First-principles data

| Compound | Symmetry | Case | Method | Remark | Result |
|---|---|---|---|---|---|
| clean W(110) | - | C atom (in C2H5O; bonded to 3 H and C) of reacted Si(OEt)4 (split into C6H15O3Si (on W) and C2H5O (on W)), coverage 0.88 per nm² | PBEsol ΔSCF on r2SCAN+rVV10 geometries | its lab check passed, but had no case like this; other products may be lower | C 1s XPS peak position on a Fermi-referenced binding-energy scale calibrated with one measured line 284.95 eV |
| CH3C(C)C(CH2)O* + O* → CH3C(C)C(CH)O* + OH* step on the (0001) surface of Ru | - | - | harmonic transition-state theory on optB88-vdW//rev-vdW-DF2 | the same calculation in rev-vdW-DF2 missed its lab check on barriers | lg(kf/s⁻¹) at 200 °C, site-normalised, unit coverages -6.1; lg(kf/s⁻¹) at 300 °C, site-normalised, unit coverages -2.7; lg(kf/s⁻¹) at 400 °C, site-normalised, unit coverages -0.3; lg(k_rev/s⁻¹) at 300 °C, site-normalised, unit coverages 2.9 |
| bare Si(100), with buckled dimers (p(2×2)) | - | gain peak (mostly the umbrella of CH3 bonded to Si) in the infrared difference spectrum (after less before, reacting groups only, field normal to the surface, 20 cm-1 line width) of the step SiMe3Cl → SiMe3* + Cl*, 1.2 nm² cell | r2SCAN+rVV10 | not checked against measurements; this method's intensities are noisy on Si and Ge, and weak ones by twofold or more; the product may have lower forms | gain in integrated IR intensity per cell, taken as that of one line of matching height 5.9 km/mol |
| F_i defect in amorphous In-Ga-Zn oxide, cation ratio In:Ga:Zn = 1:3:2 | - | at a site where it rests at charge -1 as a fluoride ion, with F bonded to Ga at 2.01 Å, Zn at 2.10 Å, Fermi level at the conduction band minimum, against ½F2 | HSE06 (relaxed in HSE06) | a learned potential made the glass; not checked against measurements; one site in one model | ΔEf (charge -1) -3.12 eV |
| anatase polymorph of TiO2 with 1 O-site vacancy and substitution of 2 Ti by La per 24 formula units | - | lowest arrangement found, stress-free, space group Pmm2, the ideal anatase cell's axes a ≤ b, single domain at 0 K and fixed strain | r2SCAN+rVV10 with PBEsol's Born charges and ε∞ | this method missed its lab check; the anatase cell is partly reconstructed; the cell is polar, so this may be a frozen ferroelectric's response; its symmetry isn't settled | mean static relative permittivity 48.7; static dielectric tensor component εaa 63.1; static permittivity in the b direction 56.5; c-axis static κ 26.3 |
| the gas-phase reaction AlCl2(OSiH3) → AlCl2 + OSiH3 | - | - | a collision-limit estimate on ωB97M-V//PBE0-D3(BJ) | not checked against measurements | log10 of the upper-bound first-order rate constant (s⁻¹) in the high-pressure limit at 200 °C -42.9; log10 of the upper-bound first-order rate constant (s⁻¹) in the high-pressure limit at 300 °C -32.2; log10 of the upper-bound first-order rate constant (s⁻¹) in the high-pressure limit at 400 °C -24.7 |
| reduced-density amorphous InGaZnO4 (ρ = 4.75 g cm⁻³) | - | 11 non-hydroxyl O atoms (those within 4 Å of the defect) at interstitial H (charge +1; as a hydroxyl; nearest metals In at 2.5 Å, In at 2.5 Å, Zn at 2.6 Å, In at 2.7 Å and In at 2.7 Å) | r2SCAN | not checked against measurements; a learned potential made the glass; without the cell's charged background, about 0.2 eV higher per unit of positive charge | average initial-state O 1s core-level binding energy shift relative to the same atoms in the defect-free structure 0.30 eV |
| adsorbed SiH3 layer on the Si-terminated (210) surface of TiSi (lattice constants b < c < a) | - | 0.97 nm² cell | rev-vdW-DF2 | at best metastable in rev-vdW-DF2 | work function for an areal density of 7.2 adsorbates per nm² 4.89 eV; Bader net charge per adsorbed species (mean) at 7.2/nm² -0.25 e |
| adsorbate-free monoclinic HfO2(-111) surface | - | ordered monolayer of the carboxylic acid C5H10O2 (R-COOH → RCOO* + H*, R = butyl, H* on a surface anion), 2.29 molecules per nm², 1 per cell | rev-vdW-DF2 | this kind of calculation missed its lab check; such changes were mostly too negative | ΔWF upon coating (vacuum-level offset, band bending not included) -1.53 eV |
| orthorhombic Hf0.5Zr0.5O2 between TiN(111) electrodes | - | N atom (bonded to 6 Ti at 2.05 to 2.15 Å; 1.2 Å into the electrode from the electrode's outer plane that the polarization points away from) in a stack | PBEsol ΔSCF on r2SCAN geometries | atoms' shifts narrowly missed their lab check; one small model of the interface; the stack's own moments are left out | Fermi-level-referenced N 1s binding energy (calibrated with one measured line) 397.77 eV; N 1s chemical shift from the mean binding energy in the electrode interior 0.45 eV; N 1s BE shift due to initial-state effects, relative to the average BE inside the electrode 0.32 eV; core-hole screening contribution to the N 1s binding energy shift from the average line position inside the electrode 0.13 eV |
| GaAs | F-43m, #216 | Cu_Ga substitutional defect at a 90° Shockley partial with Ga core, Burgers vector 1/6⟨112⟩, line along ⟨110⟩, glide plane (111), core structure: glide set, with the double-period reconstruction, one defect per 16.0 Å of line | dielectric-dependent r2SCAN hybrid on r2SCAN geometries | the same calculation in r2SCAN missed its lab check in Si | binding energy to the dislocation (positive = attractive) for a mid-gap Fermi level, charge state 0 at the core and -2 in the bulk 0.73 eV |
| a-InGaZnO (In:Ga:Zn = 1:3:6) | - | O atom (neighbours Ga at 1.88 Å (which has 4 O), Zn at 2.03 Å (3 O), Zn at 2.06 Å (4 O), Zn at 2.34 Å (5 O); 2.49 Å from the defect) at an O vacancy holding one H (charge +1; as H on metal; the missing O was bonded to 1 Ga and 3 Zn; nearest metals Zn at 1.7 Å, Zn at 1.9 Å, Zn at 2.2 Å, Ga at 2.9 Å and Zn at 2.9 Å) | HSE06 on r2SCAN geometries | such values missed their lab check; a learned potential made the glass | NQCC C_Q for ¹⁷O -4.55 MHz; quadrupolar asymmetry parameter ηQ 0.69 |
| Cu(111)/ZrSi2(001) (fcc/C49) heterointerface | - | listed from the bottom up, matched at 19:4 surface cells, strained by up to 2.4%, each crystal's close-packed rows turned from the last one's by 1° | r2SCAN + Landauer transport | this method missed its lab check on sharp joins of pure metals; an idealized interface; may not be converged | specific resistance 5.24 fΩ m²; mean electron reflection probability for incidence from the lower Cu 87.3 %; mean electron reflection probability for incidence from the upper ZrSi2 61.0 %; Landauer–Büttiker conductance per unit area 0.1416 ×10¹⁵ S/m² |
| the second intermediate in the aqueous oxidation of the Ga-P bond of Ga(OH)2(H2O)-PH2 (a cluster model of GaP) by H2O2 | - | 3 further explicit waters, etchant at 1 mol/L, multistep oxidation; at this point: with the bond whole and a new group other than water on the metal after the oxidant has split | B3LYP-D4/C-PCM | - | length of the Ga–P bond to the leaving group 2.604 Å |
| gaseous SnMe2 | - | name: dimethyltin | ωB97M-V//ωB97X-D3(BJ) | - | ΔE_relax (cation, neutral geometry → cation geometry) -0.35 eV; anion relaxation energy (E_relaxed − E_neutral geometry) -0.06 eV |
| Ti(CH3C(CH2)CH3)CpCl2 adsorbed on Al-terminated Al3Ti(110) | - | - | RPBE//rev-vdW-DF2 | the same calculation in rev-vdW-DF2 missed its lab check; some starts fell apart, so it may be short-lived | E_form using solid Ti and CH4, HCl and H2 gases as references 7.99 eV |
| H2O* → OH* + H* on Rh(111) precovered with 9.9 CO/nm² | - | 1.01 nm² cell | rev-vdW-DF2 | not checked against measurements | energy change of the surface reaction, each species adsorbed on its own 0.79 eV |
| gaseous SO2F2⁻ | - | doublet, anion of: sulfuryl fluoride | ωB97X-D3(BJ) | - | distance between the central S atom and a coordinating O atom 1.444 Å; distance between the central S atom and a coordinating F atom 1.799 Å; F–S–F valence angle 139 °; bond angle ∠(F–S–O) 100 °; O–S–O valence angle 118 ° |
| Si–N bond-breaking reaction between HF and Si(NH2)2(OH)-NH2 (silicon nitride in the cluster approximation) under aqueous conditions | - | 3 further explicit waters, etchant at 1 mol/L, associative path | ωB97M-V/SMD//B3LYP-D4 | this method missed its lab check; ωB97M-V's Si-N barriers are far below those from measured etch rates | gas-phase electronic component of the free-energy barrier at 25 °C 30.9 kJ mol⁻¹; continuum solvation component of the Gibbs free energy barrier at 25 °C -7.6 kJ mol⁻¹; contribution of the zero-point energy change to the free energy of activation at 25 °C -0.1 kJ mol⁻¹; thermal enthalpy term ΔH‡_therm of the Gibbs energy of activation at 25 °C 0.3 kJ mol⁻¹; contribution of the entropy of activation to ΔG‡ at 25 °C (−TΔS‡) -3.7 kJ mol⁻¹ |
| CH3(ads) on θ-phase CuAl2(001), Al termination | - | 1.46 nm² cell | r2SCAN+rVV10//rev-vdW-DF2 | not checked against measurements; the surface itself rearranges | average adsorption energy per adsorbate at a coverage of 4.1 nm⁻² (negative if bound) -2.14 eV; average adsorption energy per adsorbate at a coverage of 6.8 nm⁻² (negative if bound) -2.11 eV; average adsorption energy per adsorbate at a coverage of 8.9 nm⁻² (negative if bound) -1.99 eV |
| α-As2Te3 | C2/m, #12 | Cl on the Te site, on the 4i site with 3 As neighbours at a mean 2.80 Å | HSE06 | this charge state isn't settled | nearest-neighbour distance dNN of Cl (neighbour: As), charge +1 2.54 Å; Cl displacement from the ideal lattice site, charge state +1 0.26 Å |
| reaction Ir(CH2CHCHCH2)Cp(g) + 7/2 H2(g) → Ir(s) + 9/2 C2H4(g) | - | - | RPBE//rev-vdW-DF2 | this method missed its lab check, putting depositions too far uphill | electronic reaction energy ΔEr -1.30 eV; ΔG_rxn (200 °C, each gas at 1 bar) -1.54 eV; ΔG_rxn (300 °C, each gas at 1 bar) -1.69 eV; ΔG_rxn (400 °C, each gas at 1 bar) -1.81 eV |
| gaseous GaHBr | - | name: bromohydridogallium | PBE0-D3(BJ)//ωB97X-D3(BJ) | not checked against measurements | VIE 8.48 eV; adiabatic ionization energy (AIE) 7.43 eV; vertical electron affinity 1.42 eV; adiabatic electron affinity 1.97 eV; VDE (anion) 2.37 eV |
| amorphous In-Ga oxide (In:Ga = 1:1) | - | O atom (bonded to 1 In and 2 Ga; 3.01 Å from the defect) at interstitial H (charge -1; as a hydroxyl; nearest metals Ga at 2.5 Å, In at 2.7 Å, Ga at 2.8 Å, In at 3.1 Å and Ga at 3.3 Å) | r2SCAN | not checked against measurements; a learned potential made the glass; it may ionize in a larger cell; metals trap two of the electrons, and in HSE06 such forms are almost never as stable as charge +1; includes a lasting rearrangement of the glass; without the cell's charged background, about 0.2 eV higher per unit of positive charge; with the core hole its sign may differ | O 1s XPS binding energy shift (initial-state approximation) referenced to the mean of all O sites in the defect-free film 0.37 eV; initial-state chemical shift of the O 1s XPS binding energy from the same atom's defect-free value 0.02 eV |
| isolated neutral Ga–Ge atom pair | - | lowest electronic state found, relative to the separate atoms | scalar-relativistic LDA | not checked against measurements | interaction energy ΔE_int at 1.2 Å 37.89 eV; interaction energy ΔE_int at 1.3 Å 23.43 eV; interaction energy ΔE_int at 1.4 Å 14.18 eV; interaction energy ΔE_int at 1.5 Å 8.145 eV; interaction energy ΔE_int at 1.6 Å 4.184 eV; interaction energy ΔE_int at 1.8 Å -0.072 eV |
| molybdenite (MoS2) | P63/mmc, #194 | Cu at an interstitial site | HSE06 | a lower state may be missing; this method missed its lab check on levels | ZPL (h⁺ capture at q = 0) 1.25 eV; lattice reorganization energy λ (h⁺ capture, initial q = 0) 0.05 eV; emission peak energy for radiative hole capture in charge state 0 1.20 eV; full width at half maximum of the emission band at room temperature for hole capture at charge 0 0.12 eV |
| N2O on TiN(111) with θ(O) = 1 ML in the next N lattice positions and θ(H) = 1/3 ML on top of the O | - | coverage 1.08 per nm², reacted: split into N2 (unbound) and O (on Ti), 1 N-O bond opened | rev-vdW-DF2 | not checked against measurements; an idealized termination; other products may be lower | energy change on reactive adsorption of the gas-phase molecule (negative if exothermic) -2.94 eV |
| hydrogen-free a-SiOC containing 9 at.% carbon (Si42C10O64 cell) | - | one CO2 molecule, at one cell's bottleneck, in a ring of 10 Si, 1 C and 9 O atoms, centred 2.43 Å from the nearest atom of the undisturbed glass, closest contact C to O 2.52 Å | r2SCAN on r2SCAN+rVV10 geometries | not checked against measurements; the glass is a bond-switching model; for the intact gas, which may also react with the glass | activation energy for permeation, from the gas phase to the top of the easiest path through the glass 0.67 eV; activation energy for diffusion, from the most stable site to the top of the easiest path through the glass 0.90 eV |
| β-Si3N4 | - | complex formed by Al on the Si site and C on the N site, charge +1, spin 1/2, on the N site with 3 Si at a mean 1.73 Å, about C1 symmetry, nucleus: Si with 4 N at 1.67 to 1.96 Å, 2.86 Å from the atom with the most spin | PBEsol on HSE06 geometries | the isotropic part lacks core polarization | isotropic hyperfine interaction with the ²⁹Si nucleus -28.9 MHz; anisotropic ²⁹Si hyperfine constant b (A∥ = a + 2b) -3.56 MHz |
| (101) surface of α-cristobalite SiO2 with a single-silanol density of 4.9 nm⁻² | - | adsorbed product of the step Hf-O-H* + AlMe3 → Hf-O-AlMe2* + CH4 (earlier: HfCl4 binds at O-H and loses Cl as HCl, then H2O replaces the grafted group's Cl with OH, releasing HCl (three times)), coverage 0.61 per nm² | r2SCAN on r2SCAN+rVV10 geometries | the product may have lower forms | E_vac(with adsorbate) − E_vac(without adsorbate) -0.40 eV |
| gaseous SbO2⁺ | - | triplet, cation of: antimony dioxide | ωB97X-D3(BJ) | a ground state's spin is unsure | distance between the central Sb atom and a coordinating O atom 1.911 Å; O–Sb–O valence angle 94 ° |
| the gas-phase ion-pair formation e⁻ + CH2Br → CH2⁺ + Br⁻ + e⁻ | - | - | CCSD(T)//ωB97X-D3(BJ) | not checked against measurements | Eth (thermochemical, 0 K) 10.42 eV |